At the PET-OMat-S (machine-learned potential) level, HfVZrCrN₄ [No. 25] (remark: doubtful: the cell and its end members may not have kept one structure) shows an energy of mixing from Hf2ZrCrN4 and V2ZrCrN4 in the Pmmm structure of -21.47 meV/atom. According to TM, neutral Mg on the Pd site (site 2 of 5) in MgTiPd₁₄ [No. 123] (32-atom supercell) (remark: doubtful: the average over energy may be far from the value at the Fermi level itself, and can even change the other way) has a density of states within about 0.4 eV of the Fermi level of 0.984 states/eV per atom. According to HSE06+D3, a two-dimensional structure of CuC₂NH₂Br [No. 2] (layer number N = 1) has an electron affinity of 3.4 eV. According to r²SCAN, a vanadium dopant on a Ti site in Y₂TiInN [No. 123] (dopant: V, 16.7%) has a lattice constant a of 4.917 Å, a lattice constant c of 4.135 Å, a mean distance from the doped site to its 2 nearest neighbours of 2.097 Å and a change in volume per atom of -0.344 %. According to r2SCAN+rVV10, a neutral Si vacancy in Ni₅Ga₂Si [No. 139] (32-atom cell, chemical potentials of the pure elements) has a defect formation energy of 3.4 eV. At the HISS level, a F dopant on an O site (2-fold site) in WInO₄ [No. 14] (1 out of 16) shows a density of states within about 0.4 eV of the Fermi level of 0.249 states/eV per atom. According to r²SCAN, RhNi₂Te₆ [No. 162] has an energy of formation of -0.3 eV per atom. According to MS-B86bl, MgCdTe₂ (010) [No. 12] (d_slab = 10.5 Å) (remark: doubtful: it includes the strain energy of another functional's geometry) has a surface energy of 0.4 J/m². At the PBEsol level, neutral Ti on the Zr site in CrTi₂ZrN₄ [No. 123] (32-atom cell, chemical potentials of the pure elements) shows a defect formation energy of -0.5 eV. According to HISS, CaZn₃Ga (100) [No. 107] (d_slab = 4.2 Å) has a calculated band gap of 0.0 eV. At the HSE06 level, Mg₂Y₃In (112̄0) [No. 164] (d_slab = 10.6 Å) shows a work function of 3.7 eV. According to PBEsol, a Ti dopant on an Y site (15-fold site) in Mn5Si3-type Y₅Si₃ (1 out of 20) has a density of states within about 0.4 eV of the Fermi level of 0.710 states/eV per atom.